Simulation summary

Q: What does HISS give for an O vacancy with added 2 F near the interface of amorphous Al2O3 on monolayer MoS2 (1.5 Å into the amorphous Al2O3 from interface 1) (remark: one site in one model; shallow levels aren't counted)?
A: The charge state of lowest formation energy for E$_{F}$ from E$_{v}$ to E$_{c}$ of monolayer MoS$_{2}$ is 0.00 e.